r²SCAN gives H8Na6V [Fm-3m] a shear modulus of 20.1 GPa, a Young's modulus of 48.4 GPa, a Poisson ratio of 0.20, a density of 1.62 g/cm³, a hydrostatic bulk modulus of 27.2 GPa and a universal anisotropy index of 0.04. r²SCAN predicts that Ca4YZn5 [P4/mmm] has a shear modulus of 26.2 GPa, a Young's modulus of 64.7 GPa, a Poisson ratio of 0.24, a density of 3.98 g/cm³, a hydrostatic bulk modulus of 40.8 GPa and a universal anisotropy index of 0.85. r2SCAN+rVV10 predicts that C18H16BrN [P-1] has a shear modulus of 3.6 GPa, a Young's modulus of 9.7 GPa, a Poisson ratio of 0.36, a density of 1.62 g/cm³, a hydrostatic bulk modulus of 11.0 GPa and a universal anisotropy index of 1.9. r²SCAN gives Bi2GeO5 [Cm] a shear modulus of 19.8 GPa, a Young's modulus of 52.0 GPa, a Poisson ratio of 0.31, a density of 7.28 g/cm³, a hydrostatic bulk modulus of 35.6 GPa and a universal anisotropy index of 3.5.